DFT results

crystal & system & method & remark & core-level C 1s binding-energy shift (relative to C bonded to 2 H, C and Si in gaseous Si(nPr)(OMe)3) [eV] \\
\hline
amorphous SiO$_{2}$ with 4.1 OH groups/nm² & C atom (in C4H10OSi; bonded to 2 H, C and Si) of the adsorbed product of the step O-H* + O-Si(nPr)(OMe)2* → (O)2Si(nPr)(OMe)* + MeOH (earlier: Si(nPr)(OMe)3 binds at O-H and loses OMe as MeOH), adsorbate coverage of 0.69 per nm² & PBEsol ΔSCF on r2SCAN+rVV10 geometries & not checked against measurements; one small patch, and a learned potential made the glass; the surface is metastable, as it has a lower form; the product may have lower forms & 0.38 \\